Q: What does r2SCAN+rVV10 give for the ligand transfer F* + HCOOH → HCOO* + HF, which hands HCOO to a top Ga atom (originally bonded to 5 F) on GaF3(01-12) slab at its fivefold-coordinated site (2.01 nm² cell)?
A: The length of the new O-Ga bond in the product is 1.92 Å.